With binary-encounter-Bethe (BEB) theory on G0W0 levels//ωB97X-D3(BJ), we obtain for gaseous Ti(allyl)Cl3 (name: (allyl)trichlorotitanium) (remark: not checked against measurements) a total electron-impact ionization cross section Q_ion(70 eV) of 21.7 Å², a total electron-impact ionization cross section Q_ion(100 eV) of 20.9 Å², a total electron-impact ionization cross section Q_ion(200 eV) of 16.4 Å², a total electron-impact ionization cross section Q_ion(500 eV) of 9.48 Å² and a total electron-impact ionization cross section Q_ion(1000 eV) of 5.72 Å².
With binary-encounter-Bethe (BEB) theory on G0W0 levels//ωB97X-D3(BJ), we obtain for gaseous GeH3(NiPr2) (name: (diisopropylamino)germane) (remark: not checked against measurements) a total electron-impact ionization cross section Q_ion(70 eV) of 24.9 Å², a total electron-impact ionization cross section Q_ion(100 eV) of 23.9 Å², a total electron-impact ionization cross section Q_ion(200 eV) of 18.6 Å², a total electron-impact ionization cross section Q_ion(500 eV) of 10.8 Å² and a total electron-impact ionization cross section Q_ion(1000 eV) of 6.47 Å².
With binary-encounter-Bethe (BEB) theory on G0W0 levels//ωB97X-D3(BJ), we obtain for gaseous GeH(NH2) (name: amidohydridogermanium) (remark: not checked against measurements) a total electron-impact ionization cross section Q_ion(70 eV) of 7.20 Å², a total electron-impact ionization cross section Q_ion(100 eV) of 6.74 Å², a total electron-impact ionization cross section Q_ion(200 eV) of 5.07 Å², a total electron-impact ionization cross section Q_ion(500 eV) of 2.86 Å² and a total electron-impact ionization cross section Q_ion(1000 eV) of 1.71 Å².
Calculations on gaseous SnCl2(OtBu) (name: (tert-butoxo)dichlorotin) with binary-encounter-Bethe (BEB) theory on G0W0 levels//ωB97X-D3(BJ) (remark: not checked against measurements) yield a total electron-impact ionization cross section Q_ion(70 eV) of 23.8 Å², a total electron-impact ionization cross section Q_ion(100 eV) of 22.9 Å², a total electron-impact ionization cross section Q_ion(200 eV) of 17.9 Å², a total electron-impact ionization cross section Q_ion(500 eV) of 10.4 Å² and a total electron-impact ionization cross section Q_ion(1000 eV) of 6.23 Å².